Simulation summary

crystal  space group  case  theory  remark  result
m-zirconia  -  Mo-for-Zr substitution, charge -1, spin 3/2, about C1 symmetry, nucleus: O with 3 Zr at 2.13 to 2.26 Å and 1 Mo at 2.22 Å, 2.22 Å from the atom with the most spin  r2SCAN on HSE06 geometries  in a test radical the isotropic part was over 25% off the all-electron value  ¹⁷O A_iso -5.83 MHz; A_dip(¹⁷O) (A∥ = A_iso + 2A_dip) 1.28 MHz
theta-alumina  C2/m  Si-N pair (Si_Al–N_O), charge +1, spin 1/2, on the Al site with 4 O at a mean 1.77 Å and the O site with 3 Al at a mean 1.79 Å, about C1 symmetry, nucleus: O with 3 Al at 1.76 to 1.88 Å, 2.73 Å from the atom with the most spin  HSE  -  ¹⁷O A_iso -1.78 MHz; A_dip(¹⁷O) (A∥ = A_iso + 2A_dip) -2.84 MHz; quadrupolar coupling constant χ of oxygen-17 2.93 MHz; quadrupole asymmetry parameter 0.18; ∫(ρ↑ − ρ↓) dV over the atom's Voronoi cell 0.014 electrons; p-projected spin magnetization within the atom's PAW sphere 0.012 electrons